adsorbate-free rutile-type GeO2(110), ordered monolayer of the sulfonic acid C18H38O3S (R-SO3H → RSO3* + H*, R = octadecyl, H* on a surface anion) / optB88-vdW on rev-vdW-DF2 geometries (remark: not checked against measurements; sensitive to the slab's thickness; a small difference, which magnifies errors; at one density or more, not every molecule is bonded to the surface; at one density or more, protons moved, so the layer isn't quite the equation's product) / incremental reaction energy per added molecule (3.74 → 4.20 nm⁻², negative if exothermic) -3.1 eV
N-incorporated SiO2 on the polar surfaces of 4H-SiC, interstitial H (charge -1; 0.7 Å into the amorphous SiO2 from the interface at the Si face (0001) of 4H-SiC; nearest its centre are H at 0.0 Å, Si at 1.5 Å and H at 2.0 Å) in a stack / PBEsol on HSE06 geometries (remark: atoms' shifts narrowly missed their lab check; one small model of the interface) / defect-induced Si 2p BE shift in the initial-state approximation (one atom, 3.5 Å from the defect center) -0.30 eV
*(CH3)2NNH2 → *CH3N(CH2)NH2 + *H on C6H6*-precovered Mo(110), 1.7 C6H6* nm⁻², 1.75 nm² cell / rev-vdW-DF2 / d(C–H) at the transition state for the bond being cleaved 1.41 angstrom / imaginary frequency of the transition state (magnitude, rigid slab) 1064 cm-1 / transition-state net Bader charge of the adsorbate -0.34 e / change in forward activation energy on including zero-point energy -0.16 eV
hydroxylated monoclinic HfO2(001) surface (7.6 bridging OH/nm²), surface O atom (bonded to 2 Hf, and to Hf of the adsorbate; 0.1 Å below the adsorbate-free surface's top heavy atom; one of 2 alike) beside the adsorbed product of the step O-H* + O-Hf(C5H5)(NMe2)2* → (O)2Hf(C5H5)(NMe2)* + HNMe2 (earlier: HfCp(NMe2)3 binds at O-H and loses NMe2 as HNMe2), coverage 0.95 per nm² / r2SCAN ΔSCF on r2SCAN+rVV10 geometries (remark: its lab check passed, but had no case like this; the product may have lower forms) / O 1s BE (vs. E_vac of the adsorbate-free surface, one-point calibration to experiment) 534.99 eV / O 1s binding energy shift relative to the substrate peak -0.31 eV / initial-state O 1s chemical shift referenced to the substrate signal -0.38 eV / relaxation contribution to the O 1s chemical shift with respect to the substrate peak 0.07 eV
C2H5* → CH3CH* + H* on the Al-terminated NiAl(100) surface / harmonic transition-state theory on rev-vdW-DF2 (remark: this method missed its lab check on barriers) / log10 of the forward rate constant in s⁻¹ at 200 °C 0.4 / log10 of the forward rate constant in s⁻¹ at 300 °C 2.5 / log10 of the forward rate constant in s⁻¹ at 400 °C 4.0 / log10 of the reverse rate coefficient in s⁻¹ per surface site at 300 °C, for unit coverages of the reacting species 0.8
amorphous Ga2O3, Ga atom (bonded to 5 O at 1.89 to 2.02 Å), defect-free, quenched sample 6 / r2SCAN with semicore states (remark: such values missed their lab check; a learned potential made the glass) / ⁷¹Ga quadrupolar coupling constant C_Q -19.3 MHz
α-Al2O3 in R-3c, Mg on Al's site next to Mg on Al's site, charge 0, spin 1, about Ci symmetry, nucleus: Mg with 6 O at 1.90 to 2.25 Å, part of the defect, 2.01 Å from the atom with the most spin, mean of 2 alike / DD-PBE0 on HSE06 geometries (remark: the isotropic part lacks core polarization) / ²⁵Mg isotropic hyperfine coupling constant 2.33 MHz / ²⁵Mg axial hyperfine parameter b (A∥ = a + 2b) 0.24 MHz
hexagonal Ti2AlC (titanium aluminum carbide) in P63/mmc, No. 194, interstitial Fe (Fe_i) diffusion / r²SCAN / μ(Fe) at the transition state 2.51 Bohr magnetons / relaxation volume ΔV_rel at the transition state 9.0 Å3 / shortest Fe-Al interatomic distance at the saddle point 2.27 angstrom / shortest Fe-Ti interatomic distance at the saddle point 2.51 angstrom
H transfer from adsorbed CHCHNH2 to the Ni/Si-terminated NiSi(010) surface (unit cell with b < a < c) to give CHCHNH* and H* / r2SCAN+rVV10//rev-vdW-DF2 (remark: the same calculation in rev-vdW-DF2 missed its lab check) / barrier height from the adsorbed reactant to the transition state 0.70 eV
amorphous Ga-Zn oxide (Ga:Zn = 5:1), O atom (bonded to 1 Ga and 2 Zn at 1.78 to 1.97 Å), defect-free, quenched sample 6 / LAK on r2SCAN geometries (remark: such values missed their lab check; a learned potential made the glass) / ¹⁷O QCC (C_Q) 4.71 MHz
Ni solute at the Σ19(331)[1-10] STGB in fcc Cu, substituting for Cu, 0.9 solute atoms per nm² / PBEsol + Landauer transport (remark: the same calculation in r2SCAN missed its lab check on pure metals' clean boundaries; the solute hardly binds there; the solute's site lies off the boundary plane; may not be converged) / excess specific resistance relative to the clean boundary 0.008 fΩ m² / area-specific resistance 0.260 fΩ m² / mean electron reflection probability 23.1 % / G/A (Landauer) 0.8896 ×10¹⁵ S/m²
the gas-phase dissociative ionization e⁻ + LaEt2(OH) → LaEt2 + OH⁺ + 2 e⁻ / PBE0-D3(BJ)//ωB97X-D3(BJ) (remark: not checked against measurements) / Eth (thermochemical, 0 K) 18.14 eV
hydroxylated h-La2O3(0001) with 10.0 OH/nm², reaction O-H* + ZrCl4 → O-ZrCl3* + HCl (first ligand exchange), 1.20 nm² cell / RPBE//r2SCAN+rVV10 (remark: r2SCAN+rVV10 missed its lab check on barriers; a higher saddle may lie on the way) / reaction barrier starting from an intermediate, E_act 0.84 eV / energy of the transition state above the separated reactants -1.12 eV / reverse barrier height with respect to an intermediate 0.94 eV / overall energy barrier including desorption (largest rise from any state to a later one) 0.84 eV
CN-covered Ir(100), 1.19 nm² cell / rev-vdW-DF2 / work function Φ at 0.8 nm⁻² 5.88 eV / q_Bader per adsorbate (average, 0.8 nm⁻²) -0.70 e / work function Φ at 3.4 nm⁻² 6.08 eV / q_Bader per adsorbate (average, 3.4 nm⁻²) -0.69 e / work function Φ at 5.0 nm⁻² 6.08 eV / q_Bader per adsorbate (average, 5.0 nm⁻²) -0.64 e
amorphous In-Ga-Zn oxide (In:Ga:Zn = 3:1:2), Ga atom (bonded to 4 O; 3.31 Å from the defect) at an O vacancy holding one H (charge -1; as H on metal; the missing O was bonded to 1 In and 2 Zn; nearest metals Zn at 1.8 Å, In at 1.9 Å, Zn at 1.9 Å, In at 3.1 Å and Ga at 3.5 Å) / LAK on r2SCAN geometries (remark: such values missed their lab check; a learned potential made the glass; it may ionize in a larger cell; metals trap two of the electrons, and in HSE06 such forms are almost never as stable as charge +1) / ⁷¹Ga quadrupolar coupling constant C_Q 18.9 MHz
Ta diffusion along the Σ3 (111)[1-10] symmetric tilt grain boundary in fcc Rh / RPBE (remark: the same calculation in r2SCAN missed its lab check) / ΔE_seg (reference: most stable solute site in bulk Rh, negative = segregation favored) -0.07 eV
first transition state in the aqueous cleavage of the Ge-O bond of Ge(OH)F2-OSiH3 (a cluster model of SiGe's oxide) by HF with H3O⁺, 3 further explicit waters, etchant at 1 mol/L, its parts already together, associative path; at this point: Ge-F forms and H transfer / B3LYP-D4/C-PCM / distance between the central Ge and the leaving O 1.728 angstrom / magnitude of the imaginary vibrational frequency 64 cm-1 / length of the forming Ge–F bond 2.682 angstrom / ∠(forming bond, bond to LG) 77 deg
hexagonal BN, C_B–C_N, at the measured lattice, charge +1, spin 1/2, about C2v symmetry / PBEsol on HSE06 geometries / net unpaired spin on all boron atoms combined 0.04 electrons / net unpaired spin on all carbon atoms combined 0.42 electrons / net unpaired spin on all nitrogen atoms combined 0.54 electrons
F at the Σ11 (113)[1-10] symmetric tilt grain boundary in fcc Al, one solute atom per 0.93 nm² / RPBE (remark: the same calculation in r2SCAN missed its lab check) / segregation energy from its most stable form, off the lattice sites beside an empty Al site, in bulk Al (negative if bound) (most stable site) -0.45 eV
hexagonal SiC in P63mc, No. 186, B in an interstitial site at the C core of the sessile vacancy-type Frank partial, 4H polytype, Burgers vector 1/4[0001], line along ⟨11-20⟩, fault plane (0001), lowest core structure found, one defect per 12.3 Å of line / dielectric-dependent r2SCAN hybrid on r2SCAN geometries (remark: the same calculation in r2SCAN missed its lab check in Si; the clean core has a lower form, which was corrected for; the core shifts or is rebuilt, so it depends on the defects' spacing) / defect–dislocation binding energy at midgap EF, q = 0 at the core and q = +1 in the bulk, positive for attraction 5.75 eV
CuI bulk phase in F-43m, etch reaction CuI(s) + PMe3(g) → CuI(PMe3)(g) / RPBE//r2SCAN+rVV10 (remark: only r2SCAN+rVV10 has a lab check's verdict) / overall reaction energy per atom removed -0.54 eV
tetragonal ordered Ga0.5Al0.5Sb in P-4m2, No. 115, point defect Pd_Ga, an ordered alloy / r2SCAN+rVV10 with HSE06 band edges (remark: spin-orbit coupling matters here, and is left out; less sure for a partly filled d or f shell; a charge may not be stable; a lower state may be missing) / (-1/-2) double acceptor level above the valence band 0.91 eV / (-1/-2) double acceptor level below the conduction band 0.18 eV
gaseous nacnac, name: the neutral radical of the N,N'-dimethyl-2,4-pentanediiminato ligand / G0W0@ωB97X-D3(BJ)//ωB97X-D3(BJ) (remark: not checked against measurements) / EB of occupied level 19 (numbered from the HOMO, degenerate levels grouped) 16.2 eV / EB of occupied level 20 (numbered from the HOMO, degenerate levels grouped) 16.9 eV / EB of occupied level 21 (numbered from the HOMO, degenerate levels grouped) 18.2 eV / EB of occupied level 22 (numbered from the HOMO, degenerate levels grouped) 21.2 eV / EB of occupied level 23 (numbered from the HOMO, degenerate levels grouped) 22.5 eV / EB of occupied level 24 (numbered from the HOMO, degenerate levels grouped) 23.7 eV
a single Zr adatom on Ru(0001) / r2SCAN+rVV10 (remark: this method missed its lab check on barriers; the program warned about an electronic state) / adatom migration barrier for hopping in the most favourable direction 0.398 eV